| Compound | Space group | Functional | Formation energy [eV/atom] | measured |
|---|---|---|---|---|
| cubic Li3Sb | - | r2SCAN | -0.73 | - |
| CrFeO3 | R-3, No. 148 | r2SCAN+U | -2.03 | - |
| tetragonal perovskite HfSrO3 | - | r2SCAN | -3.65 | HfSrO3 (Pnma): formation enthalpy -426.26 kcal/mol, or -3.6969 eV/atom (298 K) |
| Sc2CBr | R3m, No. 160 | r2SCAN | -1.16 | - |
| SrTcO3 | Pnma | r2SCAN | -2.43 | - |
| Os2TiHfP2 | P-62m, No. 189 | r2SCAN | -0.93 | - |
| NaMn2FeO4 | I-42m | r2SCAN | -1.84 | - |
| Li2CsCl3 | Immm, No. 71 | r2SCAN | -2.13 | - |
| Mn3SiH | P4mm | r2SCAN | -0.21 | - |
| Co15Ac2Br2 | P-3, No. 147 | r2SCAN | -0.27 | - |
| LaMnRuO6 | P312 | r2SCAN | -2.23 | - |
| ordered MnAs0.25P0.75 | P-6m2, No. 187 | r2SCAN | -0.37 | - |
| Co2LaAs2 | I4/mmm, No. 139 | r2SCAN | -0.76 | - |
| AlNiMn | P4mm, No. 99 | r2SCAN | -0.43 | - |
| Fe2MnSe3 | I-4m2, No. 119 | r2SCAN | -0.49 | - |
| Al2SrBaO5 | P4/mmm, No. 123 | r2SCAN | -3.11 | - |